Computed values

At the r2SCAN+rVV10 and HSE06 level, monoclinic Gd2Cl3 (space group C2/m) shows a strongest infrared line of 192 cm-1, a strongest infrared line's intensity of 112 km/mol, a total infrared intensity of 719 km/mol and a highest polar longitudinal frequency of 244 cm-1.

According to HSE06 + SOC, electrons in Ba2ZnSb2 (space group Ibam) has a highest power factor over relaxation time (300 K) of 6.6 ×10¹⁰ W/(m K² s), a highest power factor over relaxation time (600 K) of 23 ×10¹⁰ W/(m K² s) and a highest power factor over relaxation time (900 K) of 44 ×10¹⁰ W/(m K² s).